compound; system; functional; remark; shortest F-Mo distance [Å]; mean Bader charge of the F solute atoms [e]; mean Voronoi volume of the F solute atoms [Å³]
F-doped bcc Mo Σ75 (3 -4 0)/(2 -11 10) 52.2° asymmetric GB; lowest arrangement found, 2.69 solute atoms per nm²; r²SCAN; "the solute changed the boundary's structure; a lower structure may exist"; 2.12; -0.77; 13.0